intermetallic Sr$_{2}$Ag$_{4}$ZnAl$_{3}$ (P$\bar{4}$m2, #115), Ge atom occupying an Al lattice site (4-fold site), substitution level 1/12
functional: vdW-DF2
D(E) averaged from about 0.4 eV below to about 0.4 eV above E$_{F}$: 0.523 states/eV per atom

1T-PdTe$_{2}$, Sb atom occupying a Pd lattice site, substitution level 1/9
functional: HSE06
remark: doubtful
D(E) averaged from about 0.4 eV below to about 0.4 eV above E$_{F}$: 0.379 states/eV per atom